Computed values

formula; system; theory; remark; decadic logarithm of the rate coefficient in s⁻¹ for reaction out of the adsorbed state at 250 °C
methylated amorphous SiO2 (a model of SiOCH), with 2.8 Si-CH3 and 1.4 OH per nm²; reaction CF3COOH → O2CCF3* + H* (opening one of the surface's Si-O bonds), 1.45 nm² cell, gas at 10 Pa; transition-state theory on ωB97M-V//r2SCAN+rVV10; "r2SCAN+rVV10 missed its lab check on sticking probabilities; one patch of a glass that a learned potential made; the slab may have a lower form; with estimated vibrations"; -3.2
amorphous Si₃N₄ with 4.3×10¹⁴ cm⁻² NH₂ and 4.3×10¹⁴ cm⁻² NH; "reaction N-H* + Ru(tmm)(CO)3 → N-Ru(CO)3(tmm·H)* (Ru(tmm)(CO)3 = tricarbonyl(trimethylenemethane)ruthenium) at a full inhibitor layer of acetylacetone (enol) (bound by Hacac + NH2* → C5H7O2* + NH3; 3.4 per nm²), surface cell area 1.16 nm², p = 10 Pa"; transition-state theory on optB88-vdW//r2SCAN+rVV10; "not checked against measurements; from a constrained structure, not a true saddle; its edge-sharing tetrahedra may be unusually reactive; one patch of a glass that a learned potential made; the slab has a lower form; with estimated vibrations"; -25.1